First-principles data

## clean anatase TiO2(101) surface, ordered monolayer of the carboxylic acid C12H24O3 (R-COOH → RCOO* + H*, R = 11-hydroxyundecyl, H* on a surface anion), 3.45 molecules per nm², 2 per cell
rev-vdW-DF2 results
remark: this kind of calculation missed its lab check; such tilts were far too large
average cant angle of the tails, measured from the surface normal: 50.5 °

## Ge-H oxidation of GeH(GeH3)(OH)-H (Ge cluster model) by H2O2(aq), 3 further explicit waters, etchant at 1 mol/L, multistep oxidation
ωB97M-V/SMD//B3LYP-D4 results
remark: this method missed its lab check
free energy of the pre-reaction complex with respect to the isolated reactants at 25 °C: 22.5 kJ mol⁻¹
Gibbs energy change at 25 °C on going from the separated reactants to transition state 1 (Ge-O formation accompanied by 2 H transfers): 96.6 kJ mol⁻¹
free energy ΔG of the reaction intermediate referenced to infinitely separated reactants (adduct, 25 °C): 95.4 kJ mol⁻¹
free energy of the second transition state (formation of the H-O bond with cleavage of the Ge-H and O-O bonds) with respect to the isolated reactants at 25 °C: 154.9 kJ mol⁻¹
ΔG of the product complex vs. separated reactants (25 °C): -363.8 kJ mol⁻¹

## intermetallic Mg3Pt [P63cm, #185], r2SCAN structure
hybrid DFT (HSE06) results
ρ₀λ product along a (constant mean free path approximation): 14.1 ×10⁻¹⁶ Ω m²
ρ₀λ product along c (constant mean free path approximation): 13.1 ×10⁻¹⁶ Ω m²
ρ×λ figure of merit (constant mean free path, from the isotropic average of the conductivity tensor): 13.8 ×10⁻¹⁶ Ω m²

## amorphous In2O3, In atom (neighbours O at 2.06, 2.12, 2.19, 2.20 and 2.20 Å; nearest metal In at 3.24 Å), defect-free, quenched sample 6
r2SCAN ΔSCF results
remark: not checked against measurements; a learned potential made the glass
In 3d core-level binding energy shift relative to the In average in the defect-free film: 0.18 eV

## Ru(0001) covered by a quarter monolayer of hcp-hollow O in a (2×2) structure, band of the antisymmetric C-H stretch of CH3 bonded to N (the lower in wavenumber of 2 such; 4 modes per cell) at the reacting site after the step Ti(NMe2)4 → Ti(NMe2)3* + NMe2*, 1.0 nm² cell
DFT (PBEsol) results
remark: such values missed their lab check in r2SCAN+rVV10; the product may have lower forms
harmonic freq. (intensity-weighted avg.): 2900 cm⁻¹

## sinoite (Si2N2O), point defect Fe_Si, net spin 4 μB at charge 0 and 5 μB at charge -1
DD-r2SCAN results
remark: such values missed their lab check
relaxation energy in charge state 0, from the equilibrium geometry of charge state -1: 0.89 eV
HR factor, q = 0, starting at the q = -1 geometry: 12
effective phonon energy at charge 0, 0/-1 configuration coordinate: 65 meV
relaxation energy in charge state -1, from the equilibrium geometry of charge state 0: 1.01 eV
HR factor, q = -1, starting at the q = 0 geometry: 12
effective phonon energy at charge -1, 0/-1 configuration coordinate: 73 meV

## amorphous InGaZnO4, O atom (bonded to 1 In, 1 Ga and 2 Zn; 3.56 Å from the defect) at an O vacancy (charge +2; the missing O was bonded to 1 In, 1 Ga and 2 Zn; nearest metals Zn at 1.9 Å, Ga at 2.0 Å, Zn at 2.4 Å, In at 2.5 Å and Ga at 3.2 Å)
HSE06 on r2SCAN geometries results
remark: such values missed their lab check; a learned potential made the glass
oxygen-17 quadrupolar coupling C_Q: -2.02 MHz

## amorphous oxide of Ga and Zn in the atomic ratio 1:2, Zn atom (bonded to 4 O; 3.56 Å from the defect) at an O vacancy (charge +2; the missing O was bonded to 1 Ga and 3 Zn; nearest metals Ga at 1.8 Å, Zn at 2.2 Å, Zn at 2.3 Å, Zn at 2.3 Å and Zn at 3.1 Å)
HSE06 on r2SCAN geometries results
remark: such values missed their lab check; a learned potential made the glass
⁶⁷Zn quadrupolar coupling constant C_Q: 39.0 MHz

## bare Ni(111) surface, ordered monolayer of the phosphonic acid C8H19O3P (R-PO(OH)2 → RPO3H* + ½ H2, R = octyl), 3.85 molecules per nm², 1 per cell
rev-vdW-DF2 results
remark: this kind of calculation missed its lab check; such tilts were far too large
tilt angle of the tails relative to the surface normal: 48 °

## amorphous phase of In-Ga-Zn-O with 1:4:1 cation stoichiometry, O atom (bonded to 3 Ga; 3.83 Å from the defect) at interstitial H (charge -1; as a hydroxyl; nearest metals Zn at 2.4 Å, Ga at 2.5 Å, In at 2.6 Å, Zn at 2.7 Å and Zn at 2.7 Å)
DFT (r2SCAN) results
remark: such values missed their lab check; a learned potential made the glass; it may ionize in a larger cell; metals trap two of the electrons, and in HSE06 such forms are almost never as stable as charge +1
oxygen-17 quadrupolar coupling C_Q: 3.79 MHz
EFG tensor asymmetry: 0.37

## vacuum-separated HfO2 (001) slab containing 6 cation planes and constructed from the tetragonal structure (space group P42/nmc), indexed on a 3.6 × 3.6 × 5.2 Å cell, with 4 H2O taken up on each face per 25 Å² cell
PBEsol on r2SCAN+rVV10 geometries results
remark: not checked against measurements; it may have no barrier to the lower form; some molecules are loosely bound and turn easily; sensitive to the arrangement of H; only metastable
absolute vacuum-level difference between the two surfaces: 0.01 eV

## H at an interstitial site in amorphous In-Ga oxide (In:Ga = 2:1 at. ratio), 180-atom sample no. 3, Fermi level at the conduction band minimum, against ½H2
DFT (r2SCAN) results
remark: a learned potential made the glass; the activation energy is too high, to judge by measurements
E_form,min + E_mig (long-range), charge +1: -0.17 eV

## the reaction Ir(EtCp)(chd)* + O* → Ir(chd)* + cyclo[C(CH2CH3)(O)CHCHCHCH]* on Ir(100), chd: 1,3-cyclohexadiene
rev-vdW-DF2 results
remark: this method puts whole depositions too far uphill; an adsorbed state has a lower form, perhaps behind a barrier
reaction energy at infinite separation of the adsorbed species: -3.45 eV

## ZrO2:Ta,N (antipolar Pbca, Ta = 6.25% of cations, N = 3.12% of anions), stress-free, one quasi-random Zr30Ta2O62N2 cell
HSE06 on r2SCAN+rVV10 geometries results
remark: not checked against measurements
relative energy (polar Pca2_1 phase = 0): -5.4 meV per formula unit

## otherwise H-covered Ge(001) with a (2×1) reconstruction, reaction PHC(CH3)3* → PH2* + CH2C(CH3)2(g) (β-hydride elimination; the group's β H atom goes to the P atom that bore the alkyl) at the two atoms of one dimer (Ge-PHC(CH3)3 and Ge-H), 2.56 nm² cell
HSE06-D3(BJ)//r2SCAN+rVV10 with a ωB97M-V cluster correction results
remark: not checked against measurements
reaction energy including product desorption: 1.25 eV
surface reaction energy excluding product desorption: 1.00 eV
desorption energy of the volatile product: 0.25 eV

## OH on S's site in free-standing monolayer SnS (puckered)
r2SCAN+rVV10 results
remark: an unsure charge correction; such values missed their lab check
(-/2-) defect level above the top of the valence band: 2.57 eV
(-/2-) defect level below the bottom of the conduction band: -0.70 eV
absolute (-1/-2) transition level (vacuum level = 0): -2.38 eV

## gaseous Nb(NH2)4, name: tetraamidoniobium
binary-encounter-Bethe (BEB) theory on G0W0 levels//ωB97X-D3(BJ) results
remark: not checked against measurements
total electron-impact ionization cross section at 8 eV: 0.265 Å²
total electron-impact ionization cross section at 10 eV: 0.897 Å²
total electron-impact ionization cross section at 12 eV: 2.18 Å²
total electron-impact ionization cross section at 15 eV: 4.48 Å²
total electron-impact ionization cross section at 20 eV: 8.38 Å²
total electron-impact ionization cross section at 30 eV: 13.4 Å²

## short-circuited Ir(111)/Hf0.5Zr0.5O2(111)/Ir(111) capacitor with the film in the ferroelectric Pca2_1 phase, 6 cation planes thick, ordered alloy, fcc Ir strained to fit the film, abrupt single-domain model, polarization counted from cubic fluorite, with 1/2 O removed and 1/2 F added for each outermost cation at its top interface, polarized away from the top interface
PBEsol on r2SCAN+rVV10 geometries results
remark: not checked against measurements
change in electron barrier height at the top interface relative to the stoichiometric interface: -0.29 eV

## pseudomorphic Al0.25Ga0.75N on GaN(0001), N atom (bonded to 4 Ga at 1.91 to 1.96 Å; 3.2 Å from the defect's centre; 1.6 Å into the GaN from the interface at the Ga face (0001) of GaN) at an N vacancy with added O (charge +1; 1.6 Å into the GaN from the interface at the Ga face (0001) of GaN) in a stack
r2SCAN ΔSCF on HSE06 geometries results
remark: atoms' shifts narrowly missed their lab check; one small model of the interface; the alloy is an ordered stand-in
N 1s binding energy shift with respect to the same atom without the defect: 0.46 eV

## NH2-terminated α-cristobalite SiO2(101) at 4.9 NH2 nm⁻², etch step (*O)SiF3 + H2O(g) → *OH + SiF3(OH)(g) (H2O breaking the last Si-O back bond; once the site has reacted with 2 HF), 1.63 nm² cell
r2SCAN+rVV10 results
remark: the surface is metastable, as it has a lower form
vibrational zero-point correction to ΔE‡ with respect to the pre-reaction adsorption complex: -0.14 eV
zero-point energy correction to the TS energy with respect to the isolated reactants: 0.00 eV
ΔZPE_ads (before reaction): 0.14 eV
ΔE_ZPE (separated reactants → separated products): 0.04 eV

## bare diamond(100), with symmetric dimers (2×1), C atom (in C8H23HfN4; bonded to 2 H and N, and to C of the surface) of reacted Hf(NMe2)4 (split into C8H23HfN4 (on C) and H (on C)), coverage 0.99 per nm²
r2SCAN ΔSCF on r2SCAN+rVV10 geometries results
remark: its lab check passed, but had no case like this; other products may be lower
C 1s binding energy (referenced to the vacuum level of the adsorbate-free surface, calibrated to one measured line): 291.18 eV
C 1s binding energy shift relative to the substrate peak: 0.23 eV
initial-state component of the C 1s binding energy shift with respect to the substrate line: -0.29 eV
ΔBE_final(C 1s) vs. substrate peak: 0.52 eV

## hydrogenated amorphous Si network (H12Si108) in which 10% of the atoms are H, one Xe atom, at one cell's lowest site, centred 2.34 Å from the nearest atom of the undisturbed glass, closest contact Xe to H 2.60 Å
rev-vdW-DF2 on r2SCAN+rVV10 geometries results
remark: not checked against measurements; a learned potential made the glass
incorporation energy E_inc (free-gas reference, negative means bound): 0.37 eV

## Si0.5Ge0.5(100)-(2×1), with one H on each dimer atom, etch step (*Ge)(*GeH)(*Si)SiH → the surface without it + SiH2(g) (SiH2 leaving, with its neighbour's H), at the Si that starts bonded to H at 1.49, Si at 2.36, Ge at 2.40 and Ge at 2.45 Å, whose 2.40 Å bond breaks, whose 2.36 Å bond breaks, whose 2.45 Å bond breaks, 1.22 nm² cell
r2SCAN+rVV10 results
remark: its k-points omit Γ, so the gap may be too wide; one random arrangement of the alloy
HOMO level of the slab before the etch step (E_vac = 0): -5.06 eV
LUMO level of the slab before the etch step (E_vac = 0): -3.38 eV

## gas-phase protolysis Pt(acac)2 + H2O2 → Pt(acac)(OOH) + Hacac, Hacac: acetylacetone (enol), acac: acetylacetonate
PBE0-D3(BJ)//ωB97X-D3(BJ) results
remark: the same calculation in ωB97M-V missed its lab check on activation energies; the saddle lies below the separated products; part of the path wasn't followed, so the barrier may be higher; a far lower saddle may exist
ΔH‡ (298 K, singlet path, vs. separated reactants): 32.6 kJ mol⁻¹

## 2×1-reconstructed (001) face of Si0.25Ge0.75 otherwise covered with hydrogen, band of the rock of GeH3 bonded to Si (mixed with the motion of the slab's own bonds; 4 modes per cell) at the reacting site after the step Ge2H6(g) → GeH3* + GeH3* (at the two atoms of one dimer (bare Si and bare Si)), 2.5 nm² cell
rev-vdW-DF2 results
remark: not checked against measurements; the product may have lower forms
infrared intensity per cell for polarization perpendicular to the surface: 0.8 km/mol

## the reaction Mo(CH3NCH2)* → Mo* + CH3NCH2* on Si-terminated Mo3Si(110) precovered with 17.7 Si per nm², 1.35 nm² cell
harmonic transition-state theory on rev-vdW-DF2 results
remark: this method missed its lab check on clean surfaces' barriers; the surface itself rearranges; an adsorbed state may be short-lived; the barrier may be too high, as the path starts above the reactants' lowest state; the search may have missed a lower arrangement of the layer; only an estimate, as no saddle converged
log10(k_rev/s⁻¹) at 300 °C, per site at unit coverages: 0.3

## one adsorbed W atom on an Ta(100) substrate
r2SCAN+rVV10 results
ΔEex (exchange with a surface atom): 0.516 eV

## SiC [F-43m, #216], under a constant hydrostatic pressure of 8 GPa, in tension along [100], other stresses relaxed, stress and strain counted from the hydrostatic state
DFT (r2SCAN) results
effective elastic modulus of the slowest sound wave at tensile strain ε = 30%: 13.4 GPa

## O vacancy with added 2 H near the interface of SiO2 on Si0.75Ge0.25(110) strained to Si, 0.3 Å into the amorphous SiO2 from interface 1
hybrid DFT (HSE06) results
remark: one site in one model; the passivant doesn't stay bonded at the defect; this method missed its lab check
isotropic hyperfine coupling constant A_iso of the 29Si nucleus with the most spin density, charge state +1: -456.0 MHz

## Nb on Hf's site near the interface of amorphous HfO2 on amorphous SiO2, 0.2 Å into the amorphous HfO2 from interface 2, at a site bonded to 7 O, Fermi level at the VBM of amorphous HfO2, against bcc Nb and hcp Hf
DFT (r2SCAN) results
remark: one site in one model; not converged with the cell's size; not checked against measurements
defect formation energy in charge state -1: 6.69 eV
defect formation energy in charge state -2: 10.48 eV

## undercoordinated C site (one dangling bond, three bonds to Si) occupied by Al instead of C near the interface of SiO2 on {0001}-oriented 4H-SiC, 0.9 Å into the 4H-SiC from interface 2, the C face, (000-1), of 4H-SiC against SiO2
TASK results
remark: one site in one model; one charge is only metastable; includes a wider rearrangement of the stack; its depth differs with its charge; the same calculation in HSE06 missed its lab check
Fermi level above the 4H-SiC VBM at which charge states +4 and +3 have equal formation energy: -0.04 eV

## near-interface trivalent silicon (two Si back bonds, one O back bond), SiO2 on Si(001), 1.2 Å into the Si from interface 1, total charge +1, reaction: Si-H + H on an anion → bare Si + H2
HISS + transition-state theory with a kT/h prefactor results
remark: one path at one site in one model; the reactants have a lower arrangement; the same calculation in HSE06 missed its lab check
log10 kf (kf in s⁻¹, ZPE-corrected) at 125 °C: 1.6
log10 kf (kf in s⁻¹, ZPE-corrected) at 400 °C: 6.5